| Formula | Space group | Case | Functional | Remark | Result |
|---|---|---|---|---|---|
| LaPd2F8 | C2/m, No. 12 | Ni dopant on a Pd site (Ni_Pd), 1 in 6 | DFT-HSE06 | doubtful | net spin moment of the cell 1 μB |
| LiNbO3-type zinc metastannate | - | Ca dopant on a Sn site (Ca_Sn), 1 in 8 | DFT-PBEsol | - | net spin moment of the cell 2 μB; largest spin moment on one atom 0.145 μB |
| TeSe2 | C2, No. 5 | - | rVV10 | doubtful: it relaxed to a cell whose proportions differ from the given one's by over 8% | mean electron mass 0.08 electron masses |
| SnGe4C | I-4m2, No. 119 | - | rMS-RPBEl | doubtful: it includes the strain energy of another functional's geometry | energy of formation 0.51 eV per atom |
| ordered Cs0.25Rb0.25Li0.5Br | Imm2, No. 44 | - | sX-LDA | - | calculated band gap 4.92 eV |
| LaY5Sb6 | C2/m, No. 12 | - | DFT-PBEsol | - | lattice constant a 7.563 Å; lattice constant b 13.10 Å; lattice constant c 7.562 Å |
| Hf2Ni3Cu4(001) | C2/m, No. 12 | 18.1 Å film | DFT-HSE06 | - | work function 4.47 eV |
| CoSb2O3Br2 | - | S substituting for O (site 2 of 2) in a sheet, 1 in 12 | r²SCAN+rVV10 | not the ground state | net spin moment of the cell 12 μB; largest spin moment on one atom 2.539 μB |
| PdCo2NiGe2 | P3m1 | Mn substituting for Ni, 1 in 6 | DFT-PBEsol | - | density of states within about 0.4 eV of the Fermi level 0.814 states/eV per atom; spin polarisation near the Fermi level -12.47 %; largest spin moment on one atom 2.405 μB |
| Sc3Hf2N4(001) | C2/m, No. 12 | 20.2 Å film | r²SCAN+SOC | - | work function 3.72 eV |
| ordered Ta0.5Nb1.5C(100) | Pmn21, No. 31 | 4.6 Å film | DFT-r2SCAN | - | work function 3.58 eV |
| sodalite-type tetracalcium trialuminate | - | Sb dopant on a Ca site (Sb_Ca), 1 in 8 | DFT-HSE06 | doubtful: it includes the strain energy of another functional's geometry | substitution energy 6.86 eV |
| cubic perovskite BaNbO3 | Pm-3m | Gd substituting for Nb, 1 in 7 | DFT-r2SCAN | doubtful | substitution energy -1.75 eV |
| La2C2O(010) | C2/c, No. 15 | 4.3 Å film | DFT-PBEsol | - | mean distance to the nearest neighbour 1.922 Å; distance between the film's outermost nuclei 2.111 Å; shortest distance between two atoms 1.331 Å |
| Cd6SSe4Te | Cm, No. 8 | neutral S on the Se site (S_Se) (site 1 of 4), 36-atom cell, from the pure elements | DFT-r2SCAN | - | defect formation energy -0.11 eV |
| MoRuRhCo | Pm, No. 6 | neutral Co on the Mo site (Co_Mo) (site 1 of 2), 32-atom cell, from the pure elements | DFT-PBEsol | doubtful: the cells may be in different spin or electronic states, so their differences needn't come from the stated change | defect formation energy 1.52 eV |